Computed values

GaP(110) (F-43m) deposited on SnS(100) (Pnma), lattice match 2 by r²SCAN+rVV10 with HSE06 band edges -> valence band lineup (GaP measured from SnS) -0.773 eV, conduction band lineup (GaP measured from SnS) 0.211 eV
Cu(100) (Fm-3m)/LaN(100) (Fm-3m) by r²SCAN+rVV10 -> minimum interfacial distance 1.99 Å, interface dipole 2.02 eV
R-3m Bi2GeTe4(0001) on Pnma MoO3(100) by r²SCAN+rVV10 -> ideal work of separation 0.245 J/m², minimum interfacial distance 3.27 Å, interface dipole -1.24 eV
Ca2O3Ra (space group P-3m1) by r²SCAN -> computed E_g (direct) 2.95 eV
P63/mmc NiSb(10-10) on F-43m AlP(110), fit 4 by r²SCAN+rVV10 (remark: this method failed a lab check: work of separation) -> ideal work of separation 0.847 J/m²
In2Se3(10-10) (P61)/Ag3PS4(010) (Pmn21) by r²SCAN+rVV10 -> ideal work of separation 0.382 J/m², minimum interfacial distance 2.60 Å, interface dipole -0.140 eV
MgSe2(100) (Pa-3) deposited on Si(111) (Fd-3m) by r²SCAN+rVV10 with HSE06 band edges -> valence band lineup (MgSe2 measured from Si) -1.32 eV, conduction band lineup (MgSe2 measured from Si) 0.230 eV
Ga4Sc3 (space group Immm) by r²SCAN -> K_0 83 GPa
LaCuOSe (lanthanum copper oxyselenide) (space group P4/nmm) by DD-r²SCANH with spin-orbit coupling -> energy by which the lowest direct gap exceeds the band gap with the DD-r2SCANH functional 0.00 eV
R-3 MgTiO3(01-12) on F-43m GaP(110) by r²SCAN+rVV10 -> ideal work of separation 0.577 J/m², minimum interfacial distance 1.95 Å, interface dipole -1.00 eV
Bi2TeO6(010) (Cmce)/BaO(100) (Fm-3m) by r²SCAN+rVV10 -> ideal work of separation 1.44 J/m², minimum interfacial distance 2.17 Å, interface dipole 3.40 eV
NdGa2(10-12) (P6/mmm)/AcBr3(10-11) (P63/m) by r²SCAN+rVV10 -> minimum interfacial distance 2.93 Å, interface dipole -1.09 eV